[r2SCAN] WMnPd14 (space group P4/mmm): W-site Vzz = -3.90 ×10²¹ V/m², η of the EFG at W = 0.00, Mn-site Vzz = -0.23 ×10²¹ V/m², η of the EFG at Mn = 0.00, magnitude of CQ(Mn) = 1.81 MHz, highest ν_NQR(Mn) = 0.542 MHz